{"compound": "a 3-atom Mn cluster on monolayer 1T-SnS2", "system": "lowest form found, including any reaction with the surface", "method": "r²SCAN+rVV10", "remark": "this method missed its lab check; it reacts with the surface, and a lower structure may well be missing", "binding energy per atom against isolated adatoms (positive if bound) [eV]": 0.33, "binding energy per atom against free atoms (positive if bound) [eV]": 3.62}